With DFT-r2SCAN, we obtain for SrSnO₃ (strontium stannate) (#11) an electron DOS effective mass of 0.43 m_0, an effective conduction band density of states (300 K) of 7e+18 cm^-3, an E_CB2 − E_CB1 of 2.43 eV, an effective mass (holes) of 3.0 m_0, a mh* (DOS) of 5.6 m_0 and an effective valence band density of states (300 K) of 3.3e+20 cm^-3.
With r2SCAN+rVV10, we obtain for RbY2InSe4 (P-6m2) a mean Rb Bader volume of 27.9 Å^3, a mean Y Bader volume of 15.3 Å^3, a mean In Bader volume of 29.4 Å^3 and a mean Se Bader volume of 36.1 Å^3.
With DFT-r2SCAN, we obtain for InZnAg₂ (#99) an ε2 at 0.5 eV excluding the intraband (Drude) term of 47, an ε2 at 0.75 eV excluding the intraband (Drude) term of 28, an ε2 at 1 eV excluding the intraband (Drude) term of 33, an ε2 at 1.25 eV excluding the intraband (Drude) term of 36, an ε2 at 1.5 eV excluding the intraband (Drude) term of 22 and an ε2 at 2 eV excluding the intraband (Drude) term of 17.
Calculations on GaIn₂MgBa (#119) with DFT-r2SCAN yield a real dielectric function ε1(633 nm) of -3.0 and an ε2 at 633 nm of 29.
Calculations on Ag2GaAlSe4 (I-4) with r2SCAN+rVV10 yield an E(VB) − E(VB−1) of 0.20 eV.
Calculations on Ni₂ZrP₂ (#139) with DFT-r2SCAN yield a bulk modulus K of 189 GPa.
With DFT-HSE06, we obtain for AlSr₂SbO₆ (#225) a calculated energy gap of 4.13 eV.
Calculations on RhIn₃Na₃O₈ (#166) with DFT-r2SCAN yield a mean Rh spin magnetic moment including the spin polarization it induces of 1 μ_B.
With DFT-r2SCAN, we obtain for InZn₄As₃ (#166) a worst-axis ρ0λ of 74.4 ×10⁻¹⁶ Ω m².
Calculations on Be₂BO₃I (#167) with DFT-r2SCAN yield an ab-plane effective electron mass of 1.3 m_0 and a me* along c of 2.1 m_0.
With DFT-r2SCAN, we obtain for GaPtCr (#8) a bulk modulus K of 149 GPa.
Calculations on Sn₃Pd₁₂Ti (#123) with DFT-r2SCAN yield a worst-axis ρ0λ of 45.5 ×10⁻¹⁶ Ω m².
With DFT-r2SCAN, we obtain for InRhNb (#71) a per-atom electron population of the occupied In(5p) states of 2.2 and an EF-referenced center of mass of the occupied In 5p partial DOS of -3.37 eV.
With DFT-r2SCAN, we obtain for Y3IrAl3Sn2 (P-62m) an electric field gradient Vzz at Sn of -16.0 ×10²¹ V/m² and an EFG asymmetry parameter η at the Sn site of 0.00.
With DFT-r2SCAN, we obtain for Sc3InS6 (R3) a shear modulus μ of 34.7 GPa, an E of 91.9 GPa, a Poisson coefficient of 0.32, a calculated density of 3.42 g cm⁻³, a bulk modulus −V(∂P/∂V) of 86.2 GPa and an A^U of 0.08.
With r2SCAN+U, we obtain for VTiNaF₆ (#15) a Ti NQCC (absolute value) of 47.4 MHz, a highest NQR transition frequency for Ti of 10.2 MHz, an electric field gradient Vzz at V of 1.08 ×10²¹ V/m², an EFG asymmetry parameter η at the V site of 0.43, a V NQCC (absolute value) of 1.35 MHz and a highest NQR transition frequency for V of 0.285 MHz.